Relaxed structures from a DFT study of interstitial Co in Ta2O5 (C2/c)

They can include metastable forms and reference structures, such as a clean host or a free molecule. Learned potentials proposed many of the starting structures, and made any amorphous part.

A periodic cell (CoO50Ta20, charge +3), relaxed in r2SCAN with forces of up to 0.26 eV/Å left:
71
Lattice="6.4114 -7.3006 0.0282 -7.7548 -2.4335 5.341 -5.068 -7.3006 -5.3974" pbc="T T T"
Ta -0.784 -13.41 -4.104
Ta -3.626 -10.906 -4.007
O -5.401 -6.801 -4.049
Ta -3.598 -6.233 -3.932
O -1.784 -14.93 -3.393
O -1.776 -10.066 -3.393
O 2.045 -11.755 -3.014
O -4.279 -9.422 -2.892
O -7.176 -10.01 -2.613
O -0.777 -7.551 -2.597
O -0.778 -12.424 -2.547
O -3.287 -11.808 -2.08
O 3.116 -9.346 -1.987
O -3.31 -6.897 -2.042
Ta -1.429 -10.903 -1.45
Ta -7.822 -8.544 -1.501
Ta -1.404 -6.042 -1.468
Ta -4.153 -13.385 -1.417
O -6.078 -7.787 -1.383
Ta 2.136 -10.91 -1.276
O 0.35 -10.234 -1.321
Ta -4.305 -8.499 -1.29
O 0.348 -5.313 -1.339
O -6.06 -12.751 -1.193
Ta 2.105 -6.044 -1.21
O -8.861 -11.821 -0.758
O -2.506 -14.275 -0.728
O -2.458 -9.356 -0.732
O 3.996 -6.89 -0.686
O -2.459 -4.504 -0.747
O -4.951 -5.161 -0.258
O -4.97 -10 -0.2
O 1.475 -7.554 -0.155
O 1.45 -2.694 -0.201
O -5.043 -14.832 -0.131
O -1.624 -11.899 0.107
O -7.831 -9.486 0.089
O -1.433 -7.005 0.108
O -1.425 -2.147 0.127
O -7.681 -14.202 0.199
Co -5.979 -13.393 0.628
O -10.356 -10.09 0.593
O -3.948 -7.638 0.644
O -3.948 -2.794 0.608
O -4.193 -12.582 0.687
O 2.531 -5.157 0.66
Ta -8.511 -10.974 1.189
Ta -2.077 -8.494 1.201
Ta -8.524 -6.113 1.228
Ta -2.073 -3.671 1.202
O -6.714 -11.765 1.309
O -0.329 -9.26 1.283
O -6.76 -6.79 1.282
Ta -4.975 -6.09 1.33
O -0.315 -4.38 1.347
Ta 1.444 -8.585 1.391
Ta -4.923 -10.797 1.454
O -9.572 -7.647 1.942
O -3.136 -10.06 1.956
O -3.103 -5.211 1.971
O -5.628 -4.59 2.438
O -5.711 -9.403 2.5
O 0.735 -7.039 2.46
O -2.088 -7.563 2.799
O -8.559 -5.113 2.762
O -4.598 -6.942 3.346
O -4.623 -2.078 3.304
Ta -2.854 -6.082 3.844
Ta -2.763 -10.905 3.938
O -0.99 -10.211 3.991
Ta -5.639 -3.642 4.009

A periodic cell (CoO50Ta20, charge +3, atomic moments summing to 2 μB), relaxed in r2SCAN with forces of up to 0.20 eV/Å left:
71
Lattice="6.4114 -7.3006 0.0282 -7.7548 -2.4335 5.341 -5.068 -7.3006 -5.3974" pbc="T T T"
Ta -0.809 -13.439 -4.089
Ta -3.619 -10.93 -3.99
O -5.404 -6.803 -4.047
Ta -3.596 -6.272 -3.871
O -1.801 -14.96 -3.366
O -1.77 -10.078 -3.391
O 2.014 -11.79 -2.967
O -4.273 -9.434 -2.872
O -7.188 -10.029 -2.576
O -0.787 -7.562 -2.572
O -0.783 -12.429 -2.549
O -3.284 -11.808 -2.041
O 3.14 -9.379 -1.971
O -3.317 -6.911 -2.008
Ta -7.837 -8.552 -1.471
Ta -4.163 -13.367 -1.36
Ta -1.418 -10.915 -1.424
O -6.086 -7.803 -1.375
Ta -1.401 -6.037 -1.443
O 0.358 -10.217 -1.323
Ta -4.319 -8.532 -1.262
O 0.349 -5.326 -1.327
Ta 2.129 -10.911 -1.231
Ta 2.104 -6.076 -1.207
O -6.087 -12.781 -1.141
O -2.524 -14.292 -0.7
O -8.861 -11.829 -0.736
O -2.46 -9.376 -0.705
O 3.967 -6.935 -0.667
O -2.456 -4.51 -0.717
O -4.984 -10.022 -0.182
O -4.958 -5.165 -0.24
O 1.449 -2.713 -0.18
O 1.446 -7.573 -0.13
O -5.063 -14.789 -0.043
O -7.831 -14.29 0.143
O -1.508 -11.914 0.121
O -7.829 -9.498 0.119
O -1.432 -7.01 0.131
O -1.423 -2.153 0.167
O -10.354 -10.101 0.62
O -3.957 -2.797 0.637
Co -6.137 -13.477 0.688
O -4.016 -12.517 0.7
O -3.958 -7.652 0.661
O 2.481 -5.203 0.692
Ta -8.507 -10.98 1.216
Ta -2.078 -8.495 1.215
Ta -8.553 -6.094 1.249
Ta -2.078 -3.675 1.231
O -6.694 -11.79 1.333
O -0.337 -9.271 1.318
O -6.778 -6.815 1.277
Ta -5.015 -6.118 1.339
Ta 1.432 -8.581 1.423
O -0.322 -4.387 1.384
Ta -4.872 -10.837 1.466
O -3.124 -10.063 1.99
O -9.584 -7.647 1.978
O -3.117 -5.223 1.982
O -5.708 -9.456 2.522
O 0.739 -7.046 2.523
O -5.634 -4.61 2.461
O -2.089 -7.571 2.816
O -8.527 -5.122 2.802
O -4.625 -6.967 3.339
O -4.629 -2.095 3.338
Ta -2.881 -6.082 3.822
Ta -2.754 -10.921 3.97
O -0.987 -10.215 4.03
Ta -5.642 -3.659 4.03

A periodic cell (CoO50Ta20, charge +1, atomic moments summing to 2 μB), relaxed in r2SCAN with forces of up to 0.18 eV/Å left:
71
Lattice="6.4114 -7.3006 0.0282 -7.7548 -2.4335 5.341 -5.068 -7.3006 -5.3974" pbc="T T T"
Ta -0.791 -13.416 -4.109
Ta -3.626 -10.951 -3.981
O -5.412 -6.81 -4.048
Ta -3.629 -6.152 -3.941
O -1.791 -14.952 -3.381
O -1.796 -10.081 -3.379
O -4.299 -9.469 -2.853
O 2.086 -11.86 -2.845
O -7.181 -10.014 -2.581
O -0.772 -12.434 -2.548
O -0.791 -7.557 -2.547
O -3.275 -11.824 -2.031
O 3.124 -9.385 -1.976
O -3.298 -6.951 -2.021
Ta -7.84 -8.525 -1.471
O -6.064 -12.673 -1.359
Ta -1.438 -10.935 -1.427
O -6.074 -7.806 -1.363
Ta -1.438 -6.061 -1.423
Ta -4.218 -13.387 -1.336
O 0.337 -10.224 -1.324
Ta -4.3 -8.514 -1.276
O 0.332 -5.353 -1.329
Ta 2.109 -10.918 -1.211
Ta 2.108 -6.059 -1.243
O -2.46 -14.259 -0.718
O -8.875 -11.823 -0.738
O -2.46 -9.389 -0.699
O 3.966 -6.935 -0.67
O -2.46 -4.519 -0.697
O -4.968 -14.926 -0.199
O -4.968 -10.031 -0.172
O -4.967 -5.158 -0.185
O 1.441 -2.708 -0.158
O 1.459 -7.578 -0.144
O -1.488 -11.908 0.137
O -7.872 -9.462 0.112
O -1.453 -7.032 0.141
O -1.448 -2.164 0.144
O -7.804 -14.292 0.155
O -10.389 -10.104 0.633
Co -5.98 -13.358 0.69
O -3.983 -12.565 0.695
O -3.957 -7.662 0.668
O 2.476 -5.204 0.692
O -3.957 -2.797 0.665
Ta -8.58 -10.946 1.225
Ta -8.518 -6.119 1.243
Ta -2.092 -3.682 1.245
O -6.797 -11.666 1.347
O -0.34 -9.258 1.328
Ta -2.11 -8.538 1.25
O -6.746 -6.828 1.311
O -0.328 -4.388 1.347
Ta -4.96 -10.929 1.431
Ta 1.432 -8.552 1.42
Ta -4.976 -6.117 1.391
O -3.14 -10.084 1.988
O -9.562 -7.65 1.96
O -3.129 -5.22 1.985
O -5.667 -9.454 2.524
O 0.753 -7.039 2.504
O -5.647 -4.607 2.493
O -2.112 -7.576 2.825
O -8.528 -5.138 2.795
O -4.63 -2.092 3.34
O -4.619 -6.955 3.355
Ta -2.784 -10.931 3.944
Ta -2.802 -6.058 3.899
O -1.011 -10.23 4.015
Ta -5.649 -3.638 4.054

A periodic cell (CoO50Ta20, charge +2, atomic moments summing to 1 μB), relaxed in r2SCAN with forces of up to 0.29 eV/Å left:
71
Lattice="6.4114 -7.3006 0.0282 -7.7548 -2.4335 5.341 -5.068 -7.3006 -5.3974" pbc="T T T"
Ta -0.801 -13.426 -4.097
Ta -3.625 -10.944 -3.986
O -5.413 -6.807 -4.028
Ta -3.617 -6.208 -3.91
O -1.801 -14.959 -3.372
O -1.787 -10.08 -3.385
O 2.057 -11.769 -2.961
O -4.289 -9.454 -2.858
O -7.184 -10.026 -2.58
O -0.79 -7.565 -2.561
O -0.782 -12.431 -2.547
O -3.279 -11.818 -2.037
O 3.13 -9.384 -1.975
O -3.316 -6.919 -2.02
Ta -7.836 -8.546 -1.475
Ta -1.426 -10.923 -1.425
O -6.082 -7.808 -1.367
Ta -1.419 -6.053 -1.436
Ta -4.174 -13.382 -1.346
O 0.351 -10.226 -1.316
Ta -4.308 -8.519 -1.269
O 0.339 -5.341 -1.331
O -6.065 -12.724 -1.199
Ta 2.122 -10.924 -1.232
Ta 2.107 -6.065 -1.228
O -2.49 -14.283 -0.705
O -8.875 -11.828 -0.737
O -2.463 -9.382 -0.704
O 3.96 -6.941 -0.667
O -2.459 -4.516 -0.715
O -4.979 -10.022 -0.172
O -4.952 -5.174 -0.229
O 1.443 -2.708 -0.167
O -5.042 -14.839 -0.107
O 1.447 -7.572 -0.136
O -7.845 -14.305 0.144
O -1.494 -11.914 0.125
O -7.845 -9.489 0.114
O -1.447 -7.025 0.131
O -1.437 -2.164 0.153
O -10.373 -10.092 0.624
O -3.959 -2.798 0.641
Co -6.012 -13.381 0.674
O -3.984 -12.53 0.694
O -3.956 -7.658 0.664
O 2.466 -5.208 0.694
Ta -8.539 -10.969 1.218
Ta -2.097 -8.518 1.238
Ta -2.089 -3.686 1.238
O -6.75 -11.748 1.345
O -0.341 -9.262 1.325
O -6.749 -6.816 1.3
Ta -8.523 -6.109 1.25
Ta -4.921 -10.889 1.447
Ta 1.434 -8.569 1.416
Ta -4.978 -6.11 1.366
O -0.329 -4.391 1.371
O -3.14 -10.069 1.99
O -9.567 -7.649 1.967
O -3.125 -5.222 1.984
O -5.69 -9.46 2.524
O 0.745 -7.048 2.521
O -5.644 -4.602 2.469
O -2.096 -7.562 2.818
O -8.526 -5.129 2.799
O -4.621 -6.961 3.347
O -4.631 -2.097 3.339
Ta -2.837 -6.084 3.894
Ta -2.773 -10.928 3.958
O -1.002 -10.221 4.024
Ta -5.648 -3.65 4.038

A periodic cell (CoO50Ta20, charge +2, atomic moments summing to 2.9 μB), relaxed in r2SCAN with forces of up to 0.26 eV/Å left:
71
Lattice="6.4114 -7.3006 0.0282 -7.7548 -2.4335 5.341 -5.068 -7.3006 -5.3974" pbc="T T T"
Ta -0.789 -13.427 -4.128
O -5.399 -6.795 -4.07
Ta -3.613 -10.922 -4.009
Ta -3.594 -6.203 -3.946
O -1.788 -14.945 -3.402
O -1.764 -10.065 -3.409
O -4.276 -9.435 -2.894
O 2.091 -11.879 -2.85
O -0.772 -12.415 -2.584
O -7.174 -10.005 -2.596
O -0.767 -7.541 -2.579
O -3.278 -11.807 -2.065
O 3.135 -9.358 -1.99
O -3.276 -6.932 -2.041
Ta -1.418 -10.907 -1.459
Ta -7.834 -8.517 -1.493
Ta -1.413 -6.027 -1.461
Ta -4.2 -13.36 -1.382
O -6.075 -7.782 -1.399
O -6.073 -12.728 -1.315
O 0.354 -10.216 -1.344
Ta -4.3 -8.49 -1.305
O 0.349 -5.318 -1.346
Ta 2.138 -10.9 -1.243
Ta 2.111 -6.039 -1.234
O -8.849 -11.808 -0.762
O -2.492 -14.25 -0.74
O -2.452 -9.365 -0.736
O 3.971 -6.928 -0.695
O -2.446 -4.498 -0.721
O -4.965 -9.996 -0.212
O 1.463 -7.566 -0.165
O -4.964 -5.14 -0.216
O 1.46 -2.7 -0.196
O -4.988 -14.854 -0.132
O -7.828 -14.3 0.087
O -1.53 -11.889 0.101
O -7.844 -9.453 0.093
O -1.43 -7 0.112
O -1.422 -2.144 0.138
O -10.351 -10.103 0.607
O -3.954 -7.642 0.635
O -3.939 -2.787 0.644
Co -6.168 -13.458 0.729
O -4.08 -12.54 0.679
O 2.486 -5.195 0.669
Ta -8.516 -10.944 1.2
Ta -2.079 -8.495 1.191
Ta -8.555 -6.086 1.21
Ta -2.073 -3.66 1.221
O -6.716 -11.664 1.33
O -0.33 -9.256 1.292
O -6.783 -6.795 1.267
Ta -5.006 -6.11 1.34
O -0.311 -4.371 1.337
Ta -4.895 -10.817 1.427
Ta 1.439 -8.561 1.391
O -9.558 -7.643 1.946
O -3.121 -10.061 1.958
O -3.122 -5.21 1.952
O -5.677 -9.408 2.494
O 0.758 -7.035 2.483
O -5.633 -4.598 2.459
O -2.103 -7.571 2.784
O -8.538 -5.113 2.766
O -4.618 -6.945 3.32
O -4.621 -2.076 3.317
Ta -2.832 -6.042 3.809
Ta -2.763 -10.918 3.938
O -0.988 -10.216 4
Ta -5.631 -3.634 4.02

A periodic cell (CoO50Ta20, charge +4, atomic moments summing to 1 μB), relaxed in r2SCAN with forces of up to 0.24 eV/Å left:
71
Lattice="6.4114 -7.3006 0.0282 -7.7548 -2.4335 5.341 -5.068 -7.3006 -5.3974" pbc="T T T"
Ta -0.798 -13.429 -4.088
O -5.396 -6.796 -4.075
Ta -3.617 -10.889 -4.012
Ta -3.591 -6.283 -3.879
O -1.784 -14.935 -3.383
O -1.767 -10.065 -3.389
O 2.021 -11.772 -3.02
O -4.269 -9.404 -2.903
O -7.175 -10.012 -2.61
O -0.779 -7.551 -2.592
O -0.779 -12.424 -2.545
O -3.29 -11.799 -2.091
O 3.119 -9.342 -1.988
O -3.314 -6.897 -2.021
Ta -7.824 -8.553 -1.496
Ta -1.391 -6.031 -1.46
Ta -4.142 -13.368 -1.435
Ta -1.424 -10.9 -1.447
O -6.081 -7.789 -1.381
Ta 2.137 -10.904 -1.277
O 0.352 -10.231 -1.319
Ta -4.317 -8.522 -1.275
O 0.356 -5.304 -1.33
O -6.069 -12.779 -1.18
Ta 2.109 -6.045 -1.199
O -2.54 -14.287 -0.722
O -8.852 -11.836 -0.749
O -2.456 -9.353 -0.724
O 4.009 -6.874 -0.686
O -2.453 -4.496 -0.746
O -4.954 -5.16 -0.269
O -4.973 -10.014 -0.203
O 1.451 -2.695 -0.215
O -5.067 -14.804 -0.088
O 1.485 -7.549 -0.146
O -1.656 -11.907 0.102
O -7.823 -9.496 0.097
O -1.426 -6.99 0.123
O -1.411 -2.122 0.131
O -7.636 -14.17 0.226
Co -6.025 -13.435 0.616
O -10.348 -10.095 0.59
O -3.95 -7.638 0.649
O -3.945 -2.794 0.602
O -4.236 -12.591 0.687
O 2.561 -5.141 0.653
Ta -8.501 -10.974 1.194
Ta -2.068 -8.481 1.191
Ta -8.543 -6.117 1.23
Ta -2.049 -3.635 1.178
O -6.691 -11.793 1.307
O -0.331 -9.268 1.275
O -6.782 -6.801 1.265
Ta -5.012 -6.102 1.305
O -0.305 -4.371 1.346
Ta 1.438 -8.596 1.393
Ta -4.912 -10.774 1.475
O -3.133 -10.06 1.957
O -9.586 -7.652 1.953
O -3.081 -5.21 1.966
O -5.609 -4.598 2.429
O -5.73 -9.398 2.498
O 0.73 -7.043 2.461
O -2.087 -7.59 2.823
O -8.565 -5.111 2.762
O -4.6 -6.941 3.335
O -4.62 -2.082 3.301
Ta -2.874 -6.048 3.741
Ta -2.747 -10.887 3.928
O -0.976 -10.206 3.982
Ta -5.632 -3.65 4.003

A periodic cell (CoO50Ta20, charge +4, atomic moments summing to 2.9 μB), relaxed in r2SCAN with forces of up to 0.27 eV/Å left:
71
Lattice="6.4114 -7.3006 0.0282 -7.7548 -2.4335 5.341 -5.068 -7.3006 -5.3974" pbc="T T T"
Ta -0.817 -13.44 -4.103
O -5.397 -6.774 -4.074
Ta -3.602 -10.899 -4.02
Ta -3.575 -6.308 -3.882
O -1.796 -14.943 -3.38
O -1.764 -10.067 -3.409
O 2.013 -11.741 -3.041
O -4.264 -9.407 -2.909
O -0.776 -12.415 -2.572
O -7.175 -10.012 -2.604
O -0.795 -7.541 -2.601
O -3.279 -11.795 -2.071
O 3.144 -9.361 -2
O -3.323 -6.893 -2.021
Ta -7.827 -8.547 -1.488
Ta -1.397 -6.018 -1.462
Ta -4.145 -13.345 -1.382
Ta -1.417 -10.906 -1.447
O -6.082 -7.79 -1.392
O 0.362 -10.211 -1.345
Ta -4.321 -8.53 -1.282
O 0.353 -5.31 -1.346
Ta 2.139 -10.853 -1.197
Ta 2.106 -6.061 -1.223
O -6.082 -12.786 -1.125
O -8.851 -11.826 -0.76
O -2.531 -14.287 -0.721
O -2.456 -9.363 -0.727
O 3.99 -6.897 -0.691
O -2.453 -4.488 -0.739
O -4.96 -5.16 -0.294
O -4.983 -10.016 -0.209
O 1.454 -2.707 -0.221
O -5.058 -14.789 -0.051
O 1.464 -7.551 -0.142
O -1.539 -11.905 0.1
O -7.818 -9.499 0.099
O -1.427 -6.991 0.113
O -1.415 -2.123 0.137
O -7.773 -14.223 0.153
O -10.345 -10.107 0.583
O -3.954 -7.64 0.639
O -3.96 -2.779 0.605
Co -6.135 -13.497 0.675
O -4.059 -12.519 0.667
O 2.517 -5.174 0.66
Ta -8.489 -10.975 1.197
Ta -2.073 -8.48 1.181
O -6.785 -6.811 1.247
Ta -8.553 -6.085 1.229
Ta -2.034 -3.641 1.195
O -6.684 -11.797 1.336
O -0.335 -9.263 1.284
Ta -5.028 -6.109 1.286
Ta 1.417 -8.553 1.419
O -0.301 -4.376 1.365
Ta -4.874 -10.809 1.452
O -3.092 -5.203 1.948
O -3.121 -10.05 1.965
O -9.606 -7.631 1.957
O -5.614 -4.601 2.413
O -5.711 -9.433 2.499
O 0.722 -7.035 2.506
O -2.08 -7.57 2.804
O -8.528 -5.106 2.776
O -4.615 -6.946 3.316
O -4.618 -2.087 3.307
Ta -2.891 -6.054 3.726
Ta -2.731 -10.888 3.933
O -0.965 -10.2 3.999
Ta -5.622 -3.661 3.99

A periodic cell (CoO50Ta20, charge +5, atomic moments summing to 1.9 μB), relaxed in r2SCAN with forces of up to 0.29 eV/Å left:
71
Lattice="6.4114 -7.3006 0.0282 -7.7548 -2.4335 5.341 -5.068 -7.3006 -5.3974" pbc="T T T"
Ta -0.824 -13.467 -4.057
O -5.402 -6.793 -4.06
Ta -3.611 -10.89 -3.99
Ta -3.579 -6.347 -3.865
O -1.768 -10.083 -3.36
O -1.795 -14.952 -3.345
O 2.007 -11.757 -3.042
O -4.269 -9.406 -2.894
O -7.177 -10.029 -2.584
O -0.802 -7.546 -2.581
O -0.768 -12.433 -2.528
O -3.287 -11.818 -2.07
O 3.116 -9.366 -1.976
O -3.332 -6.904 -1.997
Ta -7.828 -8.579 -1.465
Ta -4.141 -13.381 -1.406
Ta -1.439 -10.917 -1.424
O -6.09 -7.804 -1.359
Ta -1.404 -6.044 -1.425
O 0.349 -10.248 -1.302
Ta -4.33 -8.543 -1.251
O 0.344 -5.316 -1.303
Ta 2.134 -10.869 -1.167
Ta 2.098 -6.051 -1.169
O -6.072 -12.804 -1.128
O -2.554 -14.308 -0.691
O -8.846 -11.857 -0.724
O -2.46 -9.37 -0.702
O 4.01 -6.884 -0.66
O -2.463 -4.505 -0.714
O -4.969 -5.183 -0.267
O -4.982 -10.035 -0.187
O 1.451 -2.724 -0.207
O -5.072 -14.826 -0.051
O 1.486 -7.557 -0.112
O -1.682 -11.929 0.127
O -7.822 -9.517 0.127
O -1.432 -7.004 0.153
O -1.414 -2.131 0.153
O -7.618 -14.156 0.269
O -10.348 -10.134 0.596
O -3.96 -2.801 0.627
Co -6.027 -13.465 0.673
O -4.277 -12.605 0.704
O -3.956 -7.656 0.669
O 2.575 -5.15 0.676
Ta -8.495 -10.995 1.221
Ta -2.079 -8.497 1.212
Ta -2.021 -3.644 1.202
O -0.342 -9.292 1.293
O -6.791 -6.834 1.288
Ta -8.539 -6.135 1.256
Ta -5.024 -6.125 1.312
O -6.695 -11.811 1.357
Ta 1.408 -8.591 1.437
O -0.296 -4.393 1.384
Ta -4.926 -10.768 1.505
O -3.142 -10.073 1.984
O -9.639 -7.645 1.982
O -3.078 -5.221 1.976
O -5.608 -4.618 2.43
O -5.745 -9.403 2.525
O 0.703 -7.055 2.489
O -8.567 -5.123 2.783
O -2.084 -7.608 2.851
O -4.623 -2.102 3.32
O -4.598 -6.953 3.355
Ta -2.88 -6.051 3.723
Ta -2.734 -10.893 3.947
O -0.968 -10.223 4.005
Ta -5.628 -3.682 4.011

A periodic cell (CoO50Ta20, charge +5, atomic moments summing to 3.8 μB), relaxed in r2SCAN with forces of up to 0.36 eV/Å left:
71
Lattice="6.4114 -7.3006 0.0282 -7.7548 -2.4335 5.341 -5.068 -7.3006 -5.3974" pbc="T T T"
Ta -0.833 -13.474 -4.064
Ta -3.616 -10.9 -4
O -5.402 -6.788 -4.048
Ta -3.583 -6.336 -3.847
O -1.767 -10.081 -3.365
O -1.789 -14.953 -3.339
O 2.046 -11.813 -2.925
O -4.271 -9.417 -2.894
O -7.175 -10.024 -2.57
O -0.796 -7.557 -2.57
O -0.773 -12.43 -2.54
O -3.287 -11.817 -2.074
O 3.113 -9.366 -1.974
O -3.318 -6.925 -1.997
Ta -7.84 -8.563 -1.454
Ta -4.179 -13.352 -1.406
Ta -1.431 -10.919 -1.431
O -6.09 -7.812 -1.351
Ta -1.398 -6.026 -1.422
O -6.079 -12.764 -1.292
O 0.354 -10.241 -1.319
Ta -4.329 -8.552 -1.254
O 0.354 -5.319 -1.311
Ta 2.117 -6.042 -1.19
Ta 2.139 -10.875 -1.139
O -2.573 -14.312 -0.68
O -8.847 -11.858 -0.735
O -2.461 -9.376 -0.703
O 4.015 -6.887 -0.664
O -2.451 -4.501 -0.706
O -4.98 -10.051 -0.189
O -4.974 -5.176 -0.239
O 1.455 -2.716 -0.205
O 1.497 -7.551 -0.111
O -5.11 -14.795 -0.027
O -1.67 -11.931 0.12
O -7.814 -9.523 0.132
O -1.424 -6.996 0.153
O -1.408 -2.124 0.162
O -7.64 -14.151 0.258
O -10.345 -10.128 0.606
O -4.274 -12.596 0.704
O -3.955 -7.666 0.661
O 2.57 -5.155 0.671
O -3.947 -2.798 0.654
Co -6.075 -13.463 0.766
Ta -8.539 -10.971 1.22
Ta -2.069 -8.483 1.204
Ta -8.543 -6.137 1.244
Ta -2.023 -3.63 1.217
O -6.695 -11.836 1.324
O -0.338 -9.292 1.284
O -6.801 -6.846 1.282
Ta -5.03 -6.144 1.325
Ta 1.407 -8.58 1.433
O -0.295 -4.393 1.359
Ta -4.883 -10.762 1.509
O -3.13 -10.075 1.98
O -9.625 -7.657 1.981
O -3.091 -5.218 1.951
O -5.623 -4.625 2.428
O -5.753 -9.422 2.521
O 0.714 -7.068 2.507
O -8.573 -5.126 2.778
O -2.103 -7.624 2.852
O -4.602 -6.958 3.331
O -4.62 -2.105 3.328
Ta -2.843 -6.018 3.696
Ta -2.728 -10.901 3.951
O -0.966 -10.221 4.007
Ta -5.626 -3.685 3.999

A periodic cell (CoO50Ta20, charge -1), relaxed in r2SCAN with forces of up to 0.15 eV/Å left:
71
Lattice="6.4114 -7.3006 0.0282 -7.7548 -2.4335 5.341 -5.068 -7.3006 -5.3974" pbc="T T T"
Ta -0.783 -13.425 -4.132
Ta -3.602 -10.991 -3.98
O -5.405 -6.845 -4.028
Ta -3.66 -6.107 -3.866
O -1.798 -14.946 -3.359
O -1.793 -10.071 -3.387
O 2.058 -11.868 -2.778
O -4.303 -9.485 -2.845
O -0.766 -12.439 -2.562
O -7.163 -9.955 -2.591
O -0.799 -7.564 -2.539
O -3.273 -11.8 -2.03
O 3.133 -9.437 -2.018
O -3.299 -6.966 -2.005
O -6.059 -12.413 -1.942
Ta -1.433 -10.972 -1.421
Ta -7.857 -8.47 -1.439
Ta -1.431 -6.051 -1.394
O 0.349 -5.396 -1.36
O 0.336 -10.205 -1.329
Ta -4.304 -8.565 -1.254
O -6.061 -7.81 -1.339
Ta 2.142 -6.109 -1.301
Ta -4.445 -13.215 -1.207
Ta 2.091 -10.906 -1.137
O -2.448 -14.269 -0.683
O -8.853 -11.81 -0.749
O -2.456 -9.417 -0.674
O 3.949 -6.988 -0.682
O -2.458 -4.525 -0.683
O -4.981 -10.08 -0.178
O -4.953 -5.166 -0.152
O -5.045 -14.769 -0.074
O 1.443 -7.556 -0.099
O 1.491 -2.684 -0.14
O -7.872 -14.383 0.125
O -1.302 -11.936 0.122
O -7.852 -9.46 0.124
O -1.469 -2.166 0.123
O -1.457 -7.051 0.151
Co -6.238 -13.348 0.622
O -3.707 -12.466 0.605
O -10.401 -10.046 0.634
O -3.952 -7.688 0.677
O 2.456 -5.232 0.693
O -3.953 -2.769 0.694
O -0.294 -4.327 1.149
Ta -8.623 -10.918 1.222
Ta -8.486 -6.145 1.203
O -6.869 -11.75 1.314
Ta -2.121 -8.57 1.284
O -6.704 -6.863 1.322
Ta -2.088 -3.672 1.287
Ta -4.996 -11.102 1.378
O -0.341 -9.253 1.364
Ta -4.946 -6.14 1.432
Ta 1.405 -8.458 1.509
O -3.139 -10.107 1.985
O -9.562 -7.644 1.989
O -3.15 -5.205 1.967
O -5.686 -9.56 2.52
O -5.658 -4.616 2.504
O 0.738 -7.061 2.657
O -2.104 -7.576 2.846
O -8.495 -5.162 2.781
O -4.605 -6.98 3.353
O -4.609 -2.103 3.374
Ta -2.778 -10.972 3.906
Ta -2.665 -5.993 3.925
O -1.013 -10.232 4.018
Ta -5.646 -3.648 4.06

A periodic cell (CoO50Ta20, atomic moments summing to 1.2 μB), relaxed in r2SCAN with forces of up to 0.23 eV/Å left:
71
Lattice="6.4114 -7.3006 0.0282 -7.7548 -2.4335 5.341 -5.068 -7.3006 -5.3974" pbc="T T T"
Ta -0.789 -13.419 -4.113
O -5.419 -6.817 -4.053
Ta -3.63 -10.951 -3.968
Ta -3.63 -6.16 -3.93
O -1.792 -14.954 -3.386
O -1.79 -10.086 -3.396
O -4.302 -9.463 -2.865
O 2.086 -11.884 -2.821
O -0.768 -12.432 -2.553
O -7.181 -10.013 -2.58
O -0.785 -7.554 -2.549
O -3.268 -11.827 -2.024
O 3.135 -9.385 -1.981
O -3.301 -6.954 -2.008
Ta -7.844 -8.528 -1.473
Ta -1.436 -6.051 -1.451
Ta -1.442 -10.931 -1.438
O -6.076 -7.805 -1.366
Ta -4.226 -13.393 -1.321
O -6.061 -12.678 -1.347
O 0.338 -10.228 -1.332
Ta -4.307 -8.515 -1.274
O 0.337 -5.338 -1.328
Ta 2.11 -10.921 -1.198
Ta 2.101 -6.052 -1.217
O -2.455 -14.261 -0.726
O -8.862 -11.814 -0.736
O -2.46 -9.382 -0.703
O 3.963 -6.937 -0.675
O -2.457 -4.521 -0.698
O -4.946 -14.944 -0.202
O -4.967 -10.031 -0.181
O 1.452 -7.583 -0.157
O -4.964 -5.148 -0.163
O 1.445 -2.719 -0.157
O -7.829 -14.303 0.139
O -1.491 -11.891 0.134
O -7.868 -9.464 0.117
O -1.45 -7.024 0.133
O -1.441 -2.162 0.146
O -10.381 -10.11 0.64
Co -6.008 -13.424 0.693
O -4.001 -12.563 0.691
O -3.967 -7.667 0.67
O 2.466 -5.212 0.697
O -3.952 -2.792 0.675
Ta -8.556 -10.957 1.221
Ta -2.095 -8.516 1.227
Ta -8.549 -6.097 1.228
Ta -2.096 -3.683 1.238
O -0.339 -9.264 1.316
O -6.77 -6.818 1.282
O -0.332 -4.394 1.349
O -6.77 -11.659 1.366
Ta 1.431 -8.547 1.424
Ta -5.002 -6.137 1.4
Ta -4.943 -10.887 1.458
O -3.137 -10.077 1.984
O -9.577 -7.642 1.961
O -3.124 -5.225 1.986
O -5.66 -9.427 2.505
O 0.753 -7.045 2.504
O -5.645 -4.614 2.508
O -2.103 -7.576 2.817
O -8.525 -5.131 2.794
O -4.63 -2.094 3.343
O -4.616 -6.941 3.364
Ta -2.777 -10.93 3.947
Ta -2.802 -6.054 3.882
O -1.002 -10.232 4.023
Ta -5.638 -3.643 4.07
